Compound, Case, Theory, Remark, Activation barrier from the separately adsorbed reactants [eV]
acac* + N₂H₄* → Hacac* + NH₂NH* on Mo(321), "Hacac: acetylacetone (enol), acac: acetylacetonate", RPBE//rev-vdW-DF2, -, 1.31
reaction Rh(hfac)(CO)2* + O* → Rh(CF3C(O)CC(CF3)O)(CO)2* + OH* on Rh(111), hfac: hexafluoroacetylacetonate, rev-vdW-DF2, this method missed its lab check, 1.87
step from cyclo[C(C(CH)(CH₂))CH(O)CHC(C)CHCH]* and O* (initial state) to cyclo[C(C(C)(CH₂))CH(O)CHC(C)CHCH]* and OH* (final state) on the Ru(0001) facet, -, optB88-vdW//rev-vdW-DF2, the same calculation in rev-vdW-DF2 missed its lab check, 1.59
the reaction WF2* + H* → WF* + HF* on W(110), -, rev-vdW-DF2, "this method missed its lab check; only an estimate, as no saddle converged", 1.93
the reaction ScI3* + AlCl2* → AlCl2I* + ScI2* on Al/Sc-terminated Al3Sc(111), -, rev-vdW-DF2, "this method missed its lab check; the barrier may be too low, as DFT didn't follow the whole path; a lower minimum lies just before the saddle; the top lies below the separated reactants or products", 0.43
reaction Ir(acac)(CO)2* + H* → Ir(CO)2* + Hacac* on Ir(111), "Hacac: acetylacetone (enol), acac: acetylacetonate", r2SCAN+rVV10//rev-vdW-DF2, "the same calculation in rev-vdW-DF2 missed its lab check; the saddle is only one stage's, and another may be higher; DFT didn't follow the whole path; the saddle is mainly another motion than the bond's breaking", 1.77
acac* + CH₃CH₂OH* → Hacac* + CH₃CH₂O* on Co(0001), "Hacac: acetylacetone (enol), acac: acetylacetonate", r2SCAN+rVV10//rev-vdW-DF2, the same calculation in rev-vdW-DF2 missed its lab check, 0.19
the reaction TiCpCl3* + AlCl3* → TiCpCl2* + AlCl4* on Al-terminated Al3Ti(110), -, RPBE//rev-vdW-DF2, "a lower path, on which other bonds change too, may exist", 1.07